Compound & Space group & Functional & Magnetic moment [μB per atom] \\
\hline
Ba2LuCuO4 & P4/mmm & r²SCAN & 0.0 \\
V6Cr5Al & Immm, No. 71 & r²SCAN & 0.1 \\